* bare cobalt(0001), reaction RuCp2 → Ru(C5H5)* + C5H5* (RuCp2 = bis(cyclopentadienyl)ruthenium), A = 0.84 nm² per cell: rev-vdW-DF2//r²SCAN+rVV10 (remark: r2SCAN+rVV10 missed its lab check on barriers; a higher saddle may lie on the way; crowded by its periodic images) ETS relative to the separated reactants -0.48 eV
* amorphous HfO2 surface with an OH density of 6.7 nm⁻², reaction [C7H7N]H* + Hf(NMe2)4 → [C7H7N]Hf(NMe2)3* + HNMe2 (Hf(NMe2)4 = tetrakis(dimethylamido)hafnium) at a full inhibitor layer of p-toluidine (bound by toluidine + OH* → C7H8N* + H2O; 4.2 per nm²), less one molecule per cell,, A = 1.19 nm² per cell: r²SCAN+rVV10 (remark: an unconfirmed saddle; one patch of a glass that a learned potential made; other bonds change too) qB(reacting H, TS) from Bader charge analysis 0.47 e, qB(reacting Hf, TS) from Bader charge analysis 2.44 e
* bare ruthenium(0001), H2 adsorbed on a full inhibitor layer of 1,3-dimethylimidazol-2-ylidene (bound by IMe → C5H7N2* + ½ H2; 3.8 per nm²), A = 1.57 nm² per cell: r²SCAN+rVV10 minimum adsorbate–surface H–H distance 2.63 Å, sum of the Bader net atomic charges over the adsorbed molecule -0.01 e
* amorphous Al2O3 with 7.2 OH per nm², reaction O-H* + AsH3 → O-AsH2* + H2 (with that O pulled off the surface in the product's settled form, so that the unit has no bond to the surface), 1.11 nm² cell, gas at 10 Pa: transition-state theory on rev-vdW-DF2//r²SCAN+rVV10 (remark: this method missed its lab check on sticking probabilities; a lower path may exist; a product has no bond to the surface, and might desorb; includes a surface proton's move; one patch of a glass that a learned potential made; the slab has a lower form) log10 of the rate constant of the reverse reaction in s⁻¹ at 250 °C -0.2
* Cu2O(100) with 5.6 bridging OH per nm² (a model of copper's native oxide), carrying the product of Mo(C6H6)2 → C12H11Mo* + H* (by C-H scission), reaction Mo(C6H6)(C6H5)* + H2 → Mo(C6H5)(H2)* + C6H6 (with the co-reactant's H-H bond parted), A = 1.43 nm² per cell: HSE06-D3(BJ)//r²SCAN+rVV10 (remark: not checked against measurements; a higher saddle may lie on the way; a lower path may exist; an approximate top, which may be no true saddle; an unconfirmed saddle; the precursor's own reaction is doubtful) activation barrier relative to the adsorbed state 1.40 eV, ETS relative to the separated reactants 1.27 eV
* bare copper(100), reaction [C4H9S]* + MoCl5 → Cl* + [C4H9S]MoCl4 at a full inhibitor layer of butanethiol (bound by BuSH → C4H9S* + ½ H2; 5.9 per nm²), A = 1.01 nm² per cell: optB88-vdW//r²SCAN+rVV10 (remark: not checked against measurements; other bonds change too) net reaction energy with reactants and products at infinite separation 0.20 eV
* clean TiN (100) facet, reaction [C2H5S]* + Ru(EtCp)2 → EtCp* + [C2H5S]Ru(EtCp) (Ru(EtCp)2 = bis(ethylcyclopentadienyl)ruthenium) at a full inhibitor layer of ethanethiol (bound by EtSH → C2H5S* + ½ H2; 5.0 per nm²), in-plane cell area 1.78 nm², pressure of the gas 10 Pa: transition-state theory on rev-vdW-DF2//r²SCAN+rVV10 (remark: not checked against measurements; a higher saddle may lie on the way; no saddle was found; the products lie above the transition state; with estimated vibrations) log10 of the reaction probability per impingement at T = 250 °C -35.4
* amorphous WO3 with 4.1 OH per nm² (a model of tungsten's native oxide), reaction C6H11* + H2 → C6H12 + H* at a full inhibitor layer of 3-hexyne (bound by hexyne + H* → C6H11*; 2.7 per nm²), 1.46 nm² cell, gas at 10 Pa: transition-state theory on r²SCAN+rVV10 (remark: this method missed its lab check on layers' densities and losses; an approximate top, which may be no true saddle; one patch of a glass that a learned potential made; the loss may only thin the layer; with estimated vibrations) log10 of the net rate per site in s⁻¹ at 150 °C, ignoring competing reactions -28.4, log10 of the net rate per site in s⁻¹ at 250 °C, ignoring competing reactions -22.3, log10 of the net rate per site in s⁻¹ at 350 °C, ignoring competing reactions -18.1, log10 of the net rate per site in s⁻¹ at 450 °C, ignoring competing reactions -15.1
* bare molybdenum(110), MoO2Cl2 adsorbed on a full inhibitor layer of 1,3-diisopropylimidazol-2-ylidene (bound by IiPr → C9H15N2* + ½ H2; 2.0 per nm²), A = 1.54 nm² per cell: optB88-vdW//r²SCAN+rVV10 (remark: not checked against measurements; the adsorbed precursor is ionized, so this holds only at about one per cell; the reference layer relaxed to a lower form) molecular E_ads, negative for exothermic adsorption -1.45 eV
* clean NiAl (110) facet, reaction Hf(NEtMe)4 → Hf(NEtMe)3* + NEtMe* (Hf(NEtMe)4 = tetrakis(ethylmethylamido)hafnium), in-plane cell area 0.92 nm², pressure of the gas 10 Pa: transition-state theory on optB88-vdW//r²SCAN+rVV10 (remark: r2SCAN+rVV10 missed its lab check on sticking probabilities; crowded by its periodic images; the product can fall back, so it assumes a further step that takes 1 s) log10 of the net rate per site in s⁻¹ at 150 °C, ignoring competing reactions -4.8, log10 of the net rate per site in s⁻¹ at 250 °C, ignoring competing reactions -3.7, log10 of the net rate per site in s⁻¹ at 350 °C, ignoring competing reactions -4.9, log10 of the net rate per site in s⁻¹ at 450 °C, ignoring competing reactions -6.8
* hydroxyl-covered hexagonal La2O3(0001) (OH coverage 10.0 nm⁻²), reaction Ru(dmbd)(CO)3 → RuC9H10O3* (in which the surface's O-H bond parts; Ru(dmbd)(CO)3 = tricarbonyl(2,3-dimethylbutadiene)ruthenium), A = 1.20 nm² per cell: optB88-vdW//r²SCAN+rVV10 (remark: not checked against measurements; the slab has a lower form; the surface has many forms, and lower ones may exist) ΔE, separated reactants → adsorbed products -1.20 eV
* amorphous TiO2 with 4.1 OH per nm², carrying the product of O-H* + Ru(chd)(CO)3 → O-Ru(CO)3(chd·H)*, reaction Ru(CO)3(chd·H)* + H2 → RuH(CO)3(chd·H)* + H* (with that H on an atom that held the fragment), 1.46 nm² cell: r²SCAN+rVV10 (remark: not checked against measurements; one patch of a glass that a learned potential made; the saddle may be that of another motion) activation barrier relative to the adsorbed state 1.24 eV, ETS relative to the separated reactants 1.10 eV